Computed values

* delta′-strontium metasilicate(10-2) (P21/c), outermost layer O (out of SrO), subsurface Sr (out of SrO) and Si: r²SCAN surface relaxation Δz of the outer O atoms (relative to the slab center, outward positive) -0.07 Å
* cuprous aluminum tetrabromide (P-42c), Al self-interstitial (Al_i): r2SCAN+rVV10 with HSE06 band edges (remark: further charges may be stable) zero-phonon line (ZPL) for hole capture at q = 0 2.49 eV, relaxation energy E_rel (hole capture, initial charge 0) 0.76 eV, mean phonon energy ħω for hole capture at q = 0 21 meV, classical hole capture barrier from the configuration coordinate diagram (initial charge 0) 0.97 eV, peak photon energy emitted if hole capture by the 0 charge state is radiative 1.72 eV, emission FWHM at 300 K for hole capture in charge state 0 0.48 eV
* Sc2Ru5GaSi2 (P4/mbm), dilute B solute on Si's site: r²SCAN (remark: with a chemical potential of -1.9 eV for the replaced atom) heat of solution with respect to the pure elemental solute -1.19 eV
* ZrS2 (P63mc), Ta on Zr's site: r2SCAN+rVV10 with HSE06 band edges (remark: further charges may be stable) number of unpaired electrons in the +1 charge state 0.00, number of unpaired electrons in the 0 charge state 1
* rock-salt yttrium(III) phosphide(100), outermost layer YP, subsurface YP: r²SCAN work function Φ 4.05 eV
* CaNiAl9 (P63/mmc), (10-11) surface, ending in Al over Al and 4 Al: r²SCAN surface relaxation Δz of the outer Al atoms (relative to the slab center, outward positive) -0.07 Å
* orthorhombic nickel monosilicide (Pnma), Hf as a dilute alloying solute: r²SCAN (remark: it replaces Si; with a chemical potential of -0.31 eV for the replaced atom) heat of solution with respect to the pure elemental solute 0.38 eV
* AgMg2AlTe4 (I-42m), vacancy on the Te sublattice (V_Te), defect formation energy minimized over growth conditions: r2SCAN+rVV10 with HSE06 band edges ΔEf(q = +2) with the Fermi energy at the VBM 1.15 eV, ΔEf(q = +1) with the Fermi energy at the VBM 2.44 eV, ΔEf(q = 0) with the Fermi energy at the VBM 2.65 eV, ΔEf(q = -1) with the Fermi energy at the VBM 4.55 eV, ΔEf(q = -2) with the Fermi energy at the VBM 7.05 eV, ΔEf(q = -3) with the Fermi energy at the VBM 10.58 eV